DFT results

[ωB97M-V/C-PCM//B3LYP-D4] cleavage of the Si–O bond in Si(CH3)3-OSiH3, a molecular model of low-k organosilicate glass, by aqueous H3PO4, 3 further explicit waters, etchant at 1 mol/L, direct path with no adduct (remark: this method missed its lab check; the change with temperature is unreliable): log10 of the Eyring rate per bond in s⁻¹ (80 °C, 1 mol/L of etchant) = -5.3, log10 of the Eyring rate per bond in s⁻¹ (160 °C, 1 mol/L of etchant) = -3.7
[scalar-relativistic r2SCAN] pair of neutral N and Sb atoms in vacuum, lowest electronic state found, classical scattering by the repulsive part of the potential, by centre-of-mass energy (remark: not checked against measurements): momentum-transfer cross section (at 100 eV) = 3.05 Å², momentum-transfer cross section (at 300 eV) = 1.74 Å², momentum-transfer cross section (at 1000 eV) = 0.845 Å², momentum-transfer cross section (at 3000 eV) = 0.374 Å²
[DFT (r2SCAN)] low-density amorphous structure of InGaZnO4 at 4.75 grams per cubic centimetre, In atom (bonded to 6 O; 2.76 Å from the defect) at interstitial H (charge -1; as a hydroxyl; nearest metals Ga at 2.4 Å, In at 2.5 Å, In at 2.6 Å, In at 2.8 Å and Ga at 3.0 Å) (remark: not checked against measurements; a learned potential made the glass; it may ionize in a larger cell; metals trap two of the electrons, and in HSE06 such forms are almost never as stable as charge +1; without the cell's charged background, about 0.2 eV higher per unit of positive charge; with the core hole its sign may differ): initial-state In 1s binding-energy shift (relative to its element's mean in the defect-free film) = -0.55 eV, initial-state In 1s binding-energy shift (relative to the same atom without the defect) = -0.48 eV
[transition-state theory on rev-vdW-DF2//r2SCAN+rVV10] bare (100) face of copper, HfCl4 adsorbed on a full inhibitor layer of (dimethylamino)trimethylsilane (bound by SiMe3(NMe2) → SiC5H14N* + ½ H2; 2.0 per nm²), less one molecule per cell,, 1.01 nm² cell, gas at 10 Pa (remark: not checked against measurements; with estimated vibrations): log10 of the equilibrium fractional coverage by the intact molecule, ignoring reactions (250 °C) = -0.6
[ωB97M-V//r2SCAN+rVV10] bulk LaCl3 in P63/m, etch reaction LaCl3(s) + 2 CO(g) → LaCl3(CO)2(g) (remark: only r2SCAN+rVV10 has a lab check's verdict): overall reaction energy per atom removed = 2.90 eV
[transition-state theory on ωB97M-V//PBE0-D3(BJ)] gas-phase reaction Co(MeCp)2 + H2O → Co(MeCp)(OH) + MeCpH (remark: not checked against measurements; a ground state's spin is unsure; the products need a change of spin; the barrier from the reactants' complex may be much higher): log10 of the rate per molecule in s⁻¹ under 100 Pa of the co-reactant (200 °C) = -10.3, log10 of the rate per molecule in s⁻¹ under 100 Pa of the co-reactant (300 °C) = -8.1, log10 of the rate per molecule in s⁻¹ under 100 Pa of the co-reactant (400 °C) = -6.5
[RPBE on rescaled r2SCAN geometries] Mo2N in I41/amd, free-standing 0.43 nm thick (100) film, 2 atomic layers (remark: this method missed its lab check on elements' work functions): work function = 3.92 eV
[PBE0-D3(BJ)/SMD//B3LYP-D4 with no outer waters] the aqueous conversion of [Ce(SO4)(OH)(H2O)6] (dodecahedral, doublet, ligand bound by 1 sulfuryl O) to [Ce(SO4)(OH)(H2O)4] (octahedral, doublet, ligand bound by 1 sulfuryl O), balanced by liquid water; ligand, in any protonation state: sulfate (remark: not checked against measurements): standard Gibbs energy change at 25 °C = -2.9 kJ/mol